{"compound": "Sn7As6Te", "space_group": "R-3", "method": "r2SCAN meta-GGA", "rigidity modulus [GPa]": 35, "tensile modulus [GPa]": 89}